{"compound": "Si", "space_group": "P21/m", "method": "r2SCAN meta-GGA", "strongest infrared line [cm-1]": 307, "strongest infrared line's intensity [km/mol]": 1.53, "total infrared intensity [km/mol]": 5.43, "highest polar longitudinal frequency [cm-1]": 514, "measured": "Si (diamond, Fd-3m): zone-centre LO phonon 15.53 THz"}
{"compound": "CaIr₂O₆", "space_group": "P3̄1m, no. 162", "method": "PBEsol+U", "strongest infrared line [cm-1]": 581, "strongest infrared line's intensity [km/mol]": 2185, "total infrared intensity [km/mol]": 5815, "highest polar longitudinal frequency [cm-1]": 607}
{"compound": "A-site-ordered perovskite SrCu₃Sn₄O₁₂", "method": "r2SCAN and HSE06", "strongest infrared line [cm-1]": 487, "strongest infrared line's intensity [km/mol]": 4743, "total infrared intensity [km/mol]": 13336, "highest polar longitudinal frequency [cm-1]": 712}
{"compound": "ScInS2", "space_group": "R3m", "method": "r2SCAN meta-GGA", "strongest infrared line [cm-1]": 223, "strongest infrared line's intensity [km/mol]": 1612, "total infrared intensity [km/mol]": 3251, "highest polar longitudinal frequency [cm-1]": 369}
{"compound": "In4SeS3", "space_group": "Pmn21", "method": "r2SCAN+rVV10 and r2SCAN", "strongest infrared line [cm-1]": 294, "strongest infrared line's intensity [km/mol]": 470, "total infrared intensity [km/mol]": 2172, "highest polar longitudinal frequency [cm-1]": 338}
{"compound": "lapieite (CuNiSbS₃)", "method": "r2SCAN meta-GGA", "strongest infrared line [cm-1]": 338, "strongest infrared line's intensity [km/mol]": 156, "total infrared intensity [km/mol]": 1145, "highest polar longitudinal frequency [cm-1]": 362}
{"compound": "HfZrGe2O8", "space_group": "I-4m2", "method": "r2SCAN meta-GGA", "strongest infrared line [cm-1]": 712, "strongest infrared line's intensity [km/mol]": 4169, "total infrared intensity [km/mol]": 10796, "highest polar longitudinal frequency [cm-1]": 901}
{"compound": "Bi₂Ge₂O₇", "space_group": "C2/m, no. 12", "method": "r2SCAN meta-GGA", "strongest infrared line [cm-1]": 663, "strongest infrared line's intensity [km/mol]": 2284, "total infrared intensity [km/mol]": 10379, "highest polar longitudinal frequency [cm-1]": 946}
{"compound": "Cd5TeS4", "space_group": "I-4m2", "method": "r2SCAN+rVV10 and r2SCAN", "strongest infrared line [cm-1]": 236, "strongest infrared line's intensity [km/mol]": 1544, "total infrared intensity [km/mol]": 2649, "highest polar longitudinal frequency [cm-1]": 287}
{"compound": "Cu2MnSiTe4", "space_group": "I-42m", "method": "r2SCAN+rVV10 and PBEsol+U", "strongest infrared line [cm-1]": 326, "strongest infrared line's intensity [km/mol]": 395, "total infrared intensity [km/mol]": 981, "highest polar longitudinal frequency [cm-1]": 355}
{"compound": "Li8NbO6", "space_group": "P-1", "method": "r2SCAN and HSE06", "strongest infrared line [cm-1]": 538, "strongest infrared line's intensity [km/mol]": 1860, "total infrared intensity [km/mol]": 9424, "highest polar longitudinal frequency [cm-1]": 801}
{"compound": "Cs₂KVF₆", "space_group": "R3̄m, no. 166", "method": "r2SCAN+U and HSE06", "strongest infrared line [cm-1]": 488, "strongest infrared line's intensity [km/mol]": 1023, "total infrared intensity [km/mol]": 2168, "highest polar longitudinal frequency [cm-1]": 554}